crystal & case & functional & remark & result \\
\hline
F adsorbed on clean Si(111)-2×2 (adatom and rest-atom structure), 7.8 atoms/nm² & reaction 1/2 F2(g) → F(surface), 1.53 nm² surface cell & rev-vdW-DF2//r2SCAN+rVV10 & r2SCAN+rVV10 missed its lab check on metals; a rebuilt layer, which a real surface needn't reach & integral reaction energy at this coverage, averaged from zero coverage -4.47 eV; coverage-averaged reaction energy, 5.2 nm⁻² → this coverage -4.39 eV \\
Si0.5Ge0.5(100)-(2×1), with one H on each dimer atom, after adsorbing 3.3 HCl per nm² & reaction HCl(g) → HCl(surface, split or whole), 1.23 nm² cell & HSE06//r2SCAN+rVV10 & r2SCAN+rVV10 missed its lab check on metals; a rebuilt layer, which a real surface needn't reach; one random arrangement of the alloy & integral reaction energy at this coverage, averaged from zero coverage -0.66 eV; coverage-averaged reaction energy, 2.4 nm⁻² → this coverage -0.40 eV \\
bare ZrN(100) following iodine adsorption, 4.8 × 10¹⁴ cm⁻² I added & reaction I(g) → I(surface), 0.84 nm² surface cell & rev-vdW-DF2//r2SCAN+rVV10 & not checked against measurements & integral reaction energy at this coverage, averaged from zero coverage -3.29 eV \\
anatase TiO$_{2}$(001) after O-to-Cl exchange of 3.1 O atoms/nm² (2 Cl per O removed), starting from the clean surface & reaction O(surface) + 2 HCl(g) → 2 Cl(surface) + H2O(g), 1.28 nm² surface cell & HSE06//r2SCAN+rVV10 & not checked against measurements; a rebuilt layer, which a real surface needn't reach; the starting surface has a lower form & coverage-averaged reaction energy, 1.6 nm⁻² → this coverage -0.65 eV \\
rearranged clean β-Si$_{3}$N$_{4}$(0001) + 9.3 Cl(ads) per nm² & reaction Cl(g) → Cl(surface), 1.50 nm² surface cell & HSE06//r2SCAN+rVV10 & not checked against measurements; a rebuilt layer, which a real surface needn't reach; its edge-sharing tetrahedra may be unusually reactive & integral reaction energy at this coverage, averaged from zero coverage -2.84 eV \\
11.2 Cl/nm² adsorbed on the initially bare 4H-SiC (11-20) surface & reaction Cl(g) → Cl(surface), 1.07 nm² surface cell & HSE06//r2SCAN+rVV10 & r2SCAN+rVV10 missed its lab check on metals; a rebuilt layer, which a real surface needn't reach & integral reaction energy at this coverage, averaged from zero coverage -3.10 eV \\
Ag(111) slab, initially bare, with Br surface coverage of 13.9 atoms per square nanometre & reaction Br(g) → Br(surface), 0.86 nm² surface cell & r2SCAN+rVV10 & this method missed its lab check; a rebuilt layer, which a real surface needn't reach & integral reaction energy at this coverage, averaged from zero coverage -2.51 eV \\
restructured low-cristobalite SiO$_{2}$(101) carrying NH$_{2}$, after uptake of 0.6 HCl nm⁻² & reaction HCl(g) → HCl(surface, split or whole), 1.63 nm² surface cell & RPBE//r2SCAN+rVV10 & not checked against measurements; the surface is metastable, as it has a lower form & integral reaction energy at this coverage, averaged from zero coverage -0.36 eV \\